At the r2SCAN+rVV10 level, a (05-54)-oriented surface of Ba3GdInS6 (R-3c, #167) (terminated by S over S and S) shows a filled surface states above valence top of 0.60 eV, an empty surface states below conduction bottom of 0.22 eV and a tensile surface stress averaged over directions of 0.5 N/m.